## MnInCl₂F in P4/mmm
r²SCAN+U results
Mn–F nearest-neighbor distance: 2.02 Å
Mn–Cl nearest-neighbor distance: 2.60 Å
In–Cl nearest-neighbor distance: 3.29 Å

## TlNpH₂F₈ in P1̄
r²SCAN+rVV10 results
H–F nearest-neighbor distance: 0.97 Å
Np–F nearest-neighbor distance: 2.03 Å
Tl–F nearest-neighbor distance: 2.78 Å

## SrPdCu₂ in Pmmn
r2SCAN results
first-neighbor distance r(Cu–Cu): 2.51 Å
Pd–Cu nearest-neighbor distance: 2.53 Å
Sr–Cu nearest-neighbor distance: 3.03 Å

## PaIrAl₅ in P4/mmm
r2SCAN results
Ir–Al nearest-neighbor distance: 2.54 Å
first-neighbor distance r(Al–Al): 2.69 Å
Pa–Al nearest-neighbor distance: 3.01 Å

## Zn2As2O7 in C2/m
r2SCAN results
As–O nearest-neighbor distance: 1.67 Å
Zn–O nearest-neighbor distance: 2.01 Å

## Cs₂PaI₆ in Fm3̄m
r²SCAN+rVV10 results
Pa–I nearest-neighbor distance: 3.02 Å
Cs–I nearest-neighbor distance: 4.20 Å

## Pd₇CuP₂ in I4/mmm
r2SCAN results
Pd–P nearest-neighbor distance: 2.36 Å
Pd–Cu nearest-neighbor distance: 2.77 Å
first-neighbor distance r(Pd–Pd): 2.77 Å

## TlSnBr₃ in R3c
r²SCAN+rVV10 results
Sn–Br nearest-neighbor distance: 2.76 Å
Tl–Br nearest-neighbor distance: 3.33 Å

## CrFe₂Pd₉ in P4/mmm
r2SCAN results
Fe–Pd nearest-neighbor distance: 2.70 Å
first-neighbor distance r(Pd–Pd): 2.71 Å
Cr–Pd nearest-neighbor distance: 2.74 Å

## Y₆Si₂Se₃S in C2/m
r2SCAN results
Y–Si nearest-neighbor distance: 2.77 Å
Y–S nearest-neighbor distance: 2.84 Å
Y–Se nearest-neighbor distance: 2.94 Å

## Zr₂NiRu in P4/mmm
r2SCAN results
Zr–Ni nearest-neighbor distance: 2.78 Å
Zr–Ru nearest-neighbor distance: 2.81 Å

## CsBaAu₃H₆ in R3
r2SCAN results
Au–H nearest-neighbor distance: 1.64 Å
Ba–H nearest-neighbor distance: 2.70 Å
Cs–H nearest-neighbor distance: 3.21 Å

## Rb₂LaHgF₈ in P1̄
r2SCAN results
Hg–F nearest-neighbor distance: 2.06 Å
La–F nearest-neighbor distance: 2.33 Å
Rb–F nearest-neighbor distance: 2.71 Å

## B₈P₄Br₆ in P1̄
r²SCAN+rVV10 results
first-neighbor distance r(B–B): 1.65 Å
B–Br nearest-neighbor distance: 1.91 Å
B–P nearest-neighbor distance: 1.99 Å

## NaBaAg₂Te₄ in I4mm
r²SCAN+rVV10 results
Ag–Te nearest-neighbor distance: 2.84 Å
first-neighbor distance r(Te–Te): 3.17 Å
Na–Te nearest-neighbor distance: 3.33 Å
Ba–Te nearest-neighbor distance: 3.43 Å

## FeTaO₄ in Pnc2
r²SCAN+U results
Ta–O nearest-neighbor distance: 1.90 Å
Fe–O nearest-neighbor distance: 1.99 Å

## Pd₅TlAs in P4/mmm
r2SCAN results
Pd–As nearest-neighbor distance: 2.50 Å
Pd–Tl nearest-neighbor distance: 2.85 Å

## Se₂Cl₂ in P2₁/c
r²SCAN+rVV10 results
first-neighbor distance r(Se–Se): 2.22 Å
Se–Cl nearest-neighbor distance: 2.25 Å

## GaTa₄Te₆Se₂ in Imm2
r²SCAN+rVV10 results
Ta–Se nearest-neighbor distance: 2.51 Å
Ga–Te nearest-neighbor distance: 2.60 Å
Ta–Te nearest-neighbor distance: 2.72 Å

## Mg2Ag5Ga in Pbam
r2SCAN results
Ag–Ga nearest-neighbor distance: 2.79 Å
Mg–Ag nearest-neighbor distance: 2.84 Å

## NpRuSbH₂ in Cmcm
r2SCAN results
Ru–H nearest-neighbor distance: 1.74 Å
Np–H nearest-neighbor distance: 2.43 Å
Ru–Sb nearest-neighbor distance: 2.73 Å

## NaCo₂TeO₆ in R3
r²SCAN+U results
Co–O nearest-neighbor distance: 1.91 Å
Te–O nearest-neighbor distance: 1.93 Å
Na–O nearest-neighbor distance: 2.20 Å

## C₁₂H₂₄MnN₁₀O₈ in P1̄
r²SCAN+rVV10 results
O–H nearest-neighbor distance: 0.98 Å
C–H nearest-neighbor distance: 1.08 Å
first-neighbor distance r(N–N): 1.31 Å
C–N nearest-neighbor distance: 1.33 Å
first-neighbor distance r(C–C): 1.39 Å
Mn–O nearest-neighbor distance: 2.13 Å

## Y₃Mg in Immm
r2SCAN results
Y–Mg nearest-neighbor distance: 3.24 Å

## YCo₆Sn₆ in P6/mmm
r2SCAN results
Co–Sn nearest-neighbor distance: 2.65 Å
Y–Sn nearest-neighbor distance: 2.91 Å

## HfCrSi in P6̄2m
r2SCAN results
Cr–Si nearest-neighbor distance: 2.43 Å
Hf–Si nearest-neighbor distance: 2.71 Å

## Sr3Pd3Ga2 in Pnma
r2SCAN results
Pd–Ga nearest-neighbor distance: 2.51 Å
Sr–Pd nearest-neighbor distance: 3.02 Å

## CrPd4Au in Pmmm
r2SCAN results
first-neighbor distance r(Pd–Pd): 2.67 Å
Cr–Pd nearest-neighbor distance: 2.72 Å
Pd–Au nearest-neighbor distance: 2.81 Å

## trigonal Na₄UO₂(CO₃)₃
r2SCAN results
C–O nearest-neighbor distance: 1.25 Å
U–O nearest-neighbor distance: 1.83 Å
Na–O nearest-neighbor distance: 2.30 Å

## Zr₄CNS₂ in P3̄m1
r2SCAN results
Zr–N nearest-neighbor distance: 2.29 Å
Zr–C nearest-neighbor distance: 2.32 Å
Zr–S nearest-neighbor distance: 2.67 Å

## LaMg₆Zn₄ in P6̄m2
r2SCAN results
Mg–Zn nearest-neighbor distance: 2.63 Å
La–Mg nearest-neighbor distance: 3.48 Å

## Rb2Lu2(Te4O10)(TeO3)2 in P-1
r2SCAN results
Te–O nearest-neighbor distance: 1.86 Å
Lu–O nearest-neighbor distance: 2.18 Å
Rb–O nearest-neighbor distance: 2.88 Å